r2SCAN gives a (001)-oriented film of PdNb8 (thickness ≈ 14 Å, indexed as {110} in the underlying cubic cell, Ta substituted for the outermost Nb) a work function of 4.87 eV.
r2SCAN+D3(BJ) gives the tetragonal AuAsO4(100) surface in #82 (15.1 Å thick film) a computed band gap of 2.03 eV.